DFT results

crystal, system, method, remark, result
polar orthorhombic (Pca21) ZrO2 with Al on 6.25% of the cation sites and compensating vacancies on 1.56% of the O sites, "(001) film at +2% biaxial strain, one quasi-random Zr30Al2O63 cell, uniform polarization reversal with oxygen crossing the cation planes, through Pbcm", LDA, not checked against measurements; the polar phase is strongly distorted, "barrier height for polarization switching 143.5 meV per formula unit; energy difference between the reversed and initial states at fixed dopant positions 14.8 meV per formula unit; ferroelectric polarization P_s along c, half of the total reversal 2P_s 77.8 μC/cm2"
polar orthorhombic (Pca21) HfO2, "(011) orientation, -1% biaxial strain, uniform P reversal, SA pathway (O across the cation planes) via Pbcm", HSE06 on r2SCAN+rVV10 geometries, not checked against measurements, barrier height for polarization switching 197.8 meV per formula unit
"silicon-doped ZrO2 in the polar Pca2_1 phase, Si on 6.25% of cation sites", "uniform cation-plane-crossing switching path through Pbcm (oxygen crosses), (001) film, ε_biax = -3%, one quasirandom Zr30Si2O64 cell", LDA, not checked against measurements, "barrier height for polarization switching 111.8 meV per formula unit; energy difference between the reversed and initial states at fixed dopant positions 0.4 meV per formula unit; ferroelectric polarization P_s along c, half of the total reversal 2P_s 72.5 μC/cm2"
wurtzite Ga0.75Sc0.25N with 16.7% Al on the cation sublattice, "0 GPa, one Ga28Sc12Al8N48 quasirandom supercell, lowest of the unconstrained ferroelectric switching paths found, 48 formula units", LDA, not checked against measurements, barrier height for polarization switching 88.8 meV per formula unit
polar orthorhombic (Pca21) HfO2 with Mn on 9.38% of the cation sites and compensating vacancies on 4.69% of the O sites, "all stresses relaxed to zero, one SQS model Hf29Mn3O61, homogeneous (not domain-wall) switching with polar and spacer layers swapped", GGA-PBEsol, not checked against measurements; the polar phase is strongly distorted, "barrier height for polarization switching 53.5 meV per formula unit; energy difference between the reversed and initial states at fixed dopant positions 49.8 meV per formula unit; ferroelectric polarization P_s along c, half of the total reversal 2P_s 38.8 μC/cm2"
"La,F-codoped polar orthorhombic ZrO2 (Pca2₁) with La on 3.12% of cation sites and F on 1.56% of anion sites", "cell relaxed to zero stress, single Zr31LaO63F SQS, all units switched together via the tetragonal structure", LDA, not checked against measurements, "barrier height for polarization switching 35.2 meV per formula unit; energy difference between the reversed and initial states at fixed dopant positions 1.8 meV per formula unit; ferroelectric polarization P_s along c, half of the total reversal 2P_s 53.6 μC/cm2"
polar orthorhombic (Pca21) Hf0.5Zr0.5O2 with Mg on 3.12% of the cation sites and compensating vacancies on 1.56% of the O sites, "uniform cation-plane-crossing switching path through Pbcm (oxygen crosses), (001) film, ε_biax = -2%, one quasirandom Zr16Hf15MgO63 cell", HSE06 on r2SCAN+rVV10 geometries, not checked against measurements, barrier height for polarization switching 149.4 meV per formula unit
"Y,Ta-codoped polar orthorhombic HfO2 (Pca2₁) with 6.25% Y and 6.25% Ta on the cation sites", "σ = 0, Hf28Y2Ta2O64 SQS (one configuration), homogeneous P reversal through Pbcm, O anions traversing the metal planes", HSE06 on r2SCAN+rVV10 geometries, not checked against measurements, barrier height for polarization switching 190.8 meV per formula unit
polar o-phase (Pca21) Hf0.5Zr0.5O2 containing uncompensated O vacancies at a site concentration of 3.12%, "0 GPa, one Hf16Zr16O62 quasirandom supercell, lowest of the unconstrained ferroelectric switching paths found, 32 formula units", r2SCAN+rVV10, not checked against measurements; a path that begins at a vacancy wasn't tried, barrier height for polarization switching 52.1 meV per formula unit
polar orthorhombic (Pca21) HfO2 with Yb on 6.25% of the cation sites and compensating vacancies on 1.56% of the O sites, "all stresses relaxed to zero, one SQS model Hf30Yb2O63, homogeneous (not domain-wall) switching with polar and spacer layers swapped", HSE06 on r2SCAN+rVV10 geometries, "not checked against measurements; may be too low, as this method's own top may lie elsewhere; another path to the same state is lower", barrier height for polarization switching 55.2 meV per formula unit